Compound & Case & Theory & Remark & Isotropic ²⁹Si hyperfine coupling a [MHz] & Axial ²⁹Si hyperfine coupling b (A∥ = a + 2b) [MHz] \\
\hline
beta-N$_{4}$Si$_{3}$ & interstitial Ta (Ta$_{i}$), charge +2, spin 3/2, about S6 symmetry, nucleus: Si with 4 N at 1.73 to 1.74 Å, 5.76 Å from the atom with the most spin, mean of 6 alike & PBEsol on HSE06 geometries & the isotropic part lacks core polarization & -0.49 & -0.11 \\
Si & S-B pair (S$_{Si}$–B$_{Si}$), charge 0, spin 1/2, about C3v symmetry, nucleus: Si with 4 Si at 2.36 Å, 9.33 Å from the atom with the most spin, mean of 3 alike & PBEsol on HSE06 geometries & probably depends on the cell's size; rough, as it's sensitive to the k-mesh; the isotropic part lacks core polarization & -18.5 & -0.09 \\